PtAgCu$_{2}$ in No. 99 | r²SCAN | formation energy: -0.03 eV/atom
CsCdBiCl$_{6}$ in No. 149 | AM05 (remark: doubtful: it includes the strain energy of another functional's geometry) | formation energy: -1.26 eV/atom
Ga2SbBi in I-42d | PET-OMat-S (machine-learned potential) | formation energy: -0.05 eV/atom
AsTeBr in No. 186 | r²SCAN+D3(BJ) | formation energy: -0.34 eV/atom
NbTe$_{2}$Br$_{2}$ in No. 2 | rev-vdW-DF2 | formation energy: -0.75 eV/atom
CaYCo$_{2}$Ge$_{2}$ in No. 164 | GGA-PBEsol | formation energy: -0.49 eV/atom
Cs4RbCuO2Te in P4/mmm | r²SCAN+D4 (remark: doubtful: it includes the strain energy of another functional's geometry) | formation energy: -1.19 eV/atom
Pb$_{2}$SnMgSe$_{4}$ in No. 6 | vdW-DF | formation energy: -0.69 eV/atom